crystal	space group	method	remark	formation energy from the elements [eV atom⁻¹]
silver aluminate	I-42d	HSE	doubtful: it includes the strain energy of another functional's geometry	-2.02
copper aluminum diselenide	R3m	r2SCAN+D3(BJ)-ATM	-	-0.64
SrTa2Si2C	P4/mmm	r²SCAN	-	-0.51
CoIr2Si6	P-3m1	SCAN	-	-0.54